Simulation summary

Formula	Case	Theory	Remark	Result
methyl-terminated amorphous SiO2 with residual OH (2.8 Si-CH3 and 1.4 OH per nm²), a model of SiOCH	reaction AcOH → OAc* + H* (by O-H scission, opening one of the surface's Si-O bonds; AcOH = acetic acid), 1.45 nm² supercell	r2SCAN+rVV10	this method missed its lab check on barriers; one patch of a glass that a learned potential made; the slab may have a lower form	transition-state energy (relative to the separated reactants) 0.70 eV
a-InGaZnO4	In atom (bonded to 5 O; 3.44 Å from the defect) at an O vacancy holding one H (charge +1; as H on metal; the missing O was bonded to 1 In, 1 Ga and 1 Zn; nearest metals Ga at 2.0 Å, Zn at 2.0 Å, In at 2.5 Å, Zn at 3.2 Å and In at 3.4 Å)	LAK on r2SCAN geometries	such values missed their lab check, which had only other elements; a learned potential made the glass	quadrupole coupling C_Q of ¹¹⁵In 217 MHz
hydroxylated monoclinic HfO2(-111) surface (2.3 terminal OH/nm², 2.3 bridging OH/nm²)	Hf atom (in C6H15HfN2; bonded to 2 N and C, and to 2 O of the surface) of the adsorbed product of the step O-Hf(NEtMe)3* → O-Hf(NEtMe)(NMeCHMe)* + HNEtMe (earlier: Hf(NEtMe)4 binds at O-H and loses NEtMe as HNEtMe), adsorbed at an areal density of 0.76/nm²	HSE06 ΔSCF on r2SCAN+rVV10 geometries	not checked against measurements; the product may have lower forms; less sure for a transition metal in a compound	core-level Hf 4f7/2 binding-energy shift (relative to Hf bonded to 4 N in gaseous Hf(NEtMe)4) 0.26 eV
the reaction MoF5(g) + 5/4 SiH4(g) → Mo(s) + 5/4 SiF4(g) + 5/2 H2(g)	-	CCSD(T) with measured sublimation enthalpies	-	reaction enthalpy at 298 K -7.96 eV
the reaction Ru(tmm)(CO)3* + O* → Ru(tmm)(CO)2* + CO2* on Ru(10-15)	tmm: trimethylenemethane	rev-vdW-DF2	this method puts whole depositions too far uphill	reaction energy (each species adsorbed separately) -0.02 eV